{"compound": "LiSc2O3", "space_group": "Cmmm, orthorhombic", "method": "r2SCAN", "net magnetic moment [μB/atom]": 0.0}
{"compound": "Zn2SnO4", "space_group": "P4122", "system": "carriers: electrons", "method": "HSE06", "electron mass in HSE06, in the lightest direction [mₑ]": 0.26, "electron mass in HSE06, in the heaviest direction [mₑ]": 0.27, "density-of-states mass of the electrons in HSE06 [mₑ]": 0.26, "assured density-of-states mass of the electrons in HSE06 [mₑ]": 0.26, "complexity factor of the electrons in HSE06": 1.0, "assured complexity factor of the electrons in HSE06": 1.0}